ScGeBiTe4, sheet
functional: vdW-DF2
hole mass (harmonic mean over directions): 0.636 m_e

Rb$_2$CaCl$_2$I$_2$ [I4/mmm]
functional: PBEsol
hole mass (harmonic mean over directions): 1.191 m_e
shear modulus (Hill average): 7.96 GPa
Young's modulus (Hill average): 20.61 GPa
elastic constant C11: 42.38 GPa
elastic constant C12: 9.98 GPa